{"compound": "lead indium oxide PbIn2O5", "space_group": "Pnma", "method": "HSE06", "theoretical band gap Eg [eV]": 1.42}